{"formula": "MgPb3Sn2Se6", "sg": "P3m1", "xc": "PET-OMAD-S (machine-learned potential)", "frequency of the lowest Γ-point optical mode (negative values denote imaginary frequencies) [cm-1]": 28.80}